formula & symmetry & case & theory & distance H···O (to the nearest acceptor that the O-H faces) [Å] & distance O···O (to the nearest acceptor that the O-H faces) [Å] & angle O-H···O (to the nearest acceptor that the O-H faces) [degrees] \\
\hline
hexagonal La2O3 & P-3m1 & Y on La's site next to interstitial H, charge +1, C1 symmetry, atom: the defect's H, with 1 O, 1 Y and 2 La as neighbours & DFT-r2SCAN & 1.91 & 2.87 & 165 \\